First-principles data

When a 2D sheet of HfTiSe$_3$Te (on the lattice of HfZrSe3Te) is calculated with GGA-PBEsol (remark: doubtful), the E$_{vac}$ − E$_F$ is 5.1 eV.
When SrZrPt$_2$Bi$_2$ (space group R3m) (+1.5% biaxial strain in the (0001) plane) is calculated with RPBE, the theoretical energy gap is 0.0 eV.
When HfZrTiO$_6$ (space group Imm2) is calculated with r²SCAN, the theoretical E$_g$^dir is 2.150 eV.
We ran GGA-PBEsol on delta-TaN (space group Fm-3m) (remark: doubtful) and found that its density of electronic states g(E) within roughly 0.2 eV on either side of the Fermi level is 0.361 states/eV per atom.
When Li3Bi (space group P63/mmc) (-1.6% uniaxial strain along [0001]) is calculated with GGA-PBE, the lowest zone-centre optic mode frequency (negative when imaginary) is 37.65 cm-1.
We ran PET-OMat-S (machine-learned potential) on zinc-blende CdSe (space group F-43m) (+3% uniaxial strain along [001]) and found that its lowest zone-centre optic mode frequency (negative when imaginary) is 151.9 cm-1.
We ran PET-MAD-S 1.6 (machine-learned potential) on SrCaF$_4$ (space group P4/mmm) and found that its lowest zone-centre optic mode frequency (negative when imaginary) is 150.1 cm-1.
We ran HSE on W$_3$MoO$_{12}$ (space group Pmm2) (-3% uniaxial strain along [010]) and found that its theoretical energy gap is 1.4 eV.